{"compound": "tetragonal Li₂Eu₂Te₂HF", "space_group": "P4̄m2", "system": "1/1 SL", "method": "PBEsol", "density [g/cm³]": 6.112, "mean distance to the nearest neighbour [Å]": 2.593, "lattice constant a [Å]": 4.221, "lattice constant c [Å]": 9.042, "mean distance from F to its 4 nearest neighbours [Å]": 2.446, "mean distance from H to its 4 nearest neighbours [Å]": 2.446}
{"compound": "LuScSe4", "space_group": "P4mm", "system": "3 + 3 superlattice", "method": "r2SCAN", "density [g/cm³]": 6.992, "mean distance to the nearest neighbour [Å]": 2.838, "lattice constant a [Å]": 3.982, "lattice constant c [Å]": 24.08, "mean distance from Lu to its 9 nearest neighbours [Å]": 2.956, "mean distance from Sc to its 9 nearest neighbours [Å]": 2.909}
{"compound": "RbAgC2", "space_group": "P42/mmc", "method": "HSE06", "density [g/cm³]": 3.182, "mean distance to the nearest neighbour [Å]": 1.971, "lattice constant a [Å]": 5.273, "lattice constant c [Å]": 8.157, "mean distance from Ag to its 2 nearest neighbours [Å]": 2.018}
{"compound": "orthorhombic Sn₂In₂Ir", "space_group": "Aea2", "system": "1/1 SL", "method": "PBEsol", "density [g/cm³]": 9.497, "mean distance to the nearest neighbour [Å]": 2.716, "lattice constant a [Å]": 6.209, "lattice constant b [Å]": 6.182, "lattice constant c [Å]": 12.01, "mean distance from Sn to its 9 nearest neighbours [Å]": 3.072}
{"compound": "MoWCoNi", "space_group": "P4/mmm", "system": "2 + 2 superlattice", "method": "PBEsol", "density [g/cm³]": 12.94, "mean distance to the nearest neighbour [Å]": 2.613, "lattice constant a [Å]": 3.718, "lattice constant c [Å]": 14.76, "mean distance from Mo to its 12 nearest neighbours [Å]": 2.623, "mean distance from W to its 12 nearest neighbours [Å]": 2.622}
{"compound": "tetragonal Cu₃NiPt₄", "space_group": "P4/mmm", "method": "PBEsol", "density [g/cm³]": 16.23, "mean distance to the nearest neighbour [Å]": 2.613, "lattice constant a [Å]": 3.847, "lattice constant c [Å]": 7.116, "mean distance from Pt to its 8 nearest neighbours [Å]": 2.620}
{"compound": "monoclinic ZrNi", "space_group": "P2₁/m", "method": "PBEsol", "density [g/cm³]": 7.704, "mean distance to the nearest neighbour [Å]": 2.618, "lattice constant a [Å]": 3.256, "lattice constant b [Å]": 4.021, "lattice constant c [Å]": 5.190, "β of the conventional cell [°]": 108.0}
{"compound": "tetragonal Pt₂CoMn", "space_group": "P4/mmm", "method": "PBEsol", "remark": "not the ground state", "density [g/cm³]": 15.77, "mean distance to the nearest neighbour [Å]": 2.646, "lattice constant a [Å]": 3.790, "lattice constant c [Å]": 3.694, "mean distance from Co to its 12 nearest neighbours [Å]": 2.657}
{"compound": "MgZnPb2Bi4", "space_group": "P4/mmm", "system": "1 + 1 superlattice", "method": "PBEsol", "density [g/cm³]": 10.09, "mean distance to the nearest neighbour [Å]": 3.230, "lattice constant a [Å]": 3.965, "lattice constant c [Å]": 14.03, "mean distance from Mg to its 10 nearest neighbours [Å]": 3.300, "mean distance from Zn to its 10 nearest neighbours [Å]": 3.251}
{"compound": "trigonal PbPt₄Y₂Ge", "space_group": "P3̄m1", "system": "1/1 SL", "method": "r2SCAN", "density [g/cm³]": 12.89, "mean distance to the nearest neighbour [Å]": 2.777, "lattice constant a [Å]": 4.479, "lattice constant c [Å]": 9.175, "mean distance from Pb to its 6 nearest neighbours [Å]": 2.755, "mean distance from Ge to its 6 nearest neighbours [Å]": 2.687}
{"compound": "tetragonal Rh₄La₂Si₄ON", "space_group": "P4/nmm", "system": "2/2 SL", "method": "r2SCAN", "density [g/cm³]": 7.226, "mean distance to the nearest neighbour [Å]": 2.123, "lattice constant a [Å]": 4.047, "lattice constant c [Å]": 23.34, "mean distance from N to its 2 nearest neighbours [Å]": 1.726, "mean distance from O to its 2 nearest neighbours [Å]": 1.750}
{"compound": "trigonal VHfSe₂S₂", "space_group": "P3̄m1", "system": "2/2 SL", "method": "rVV10", "density [g/cm³]": 5.772, "mean distance to the nearest neighbour [Å]": 2.558, "lattice constant a [Å]": 3.577, "lattice constant c [Å]": 11.72, "mean distance from Se to its 3 nearest neighbours [Å]": 2.665, "mean distance from S to its 3 nearest neighbours [Å]": 2.450}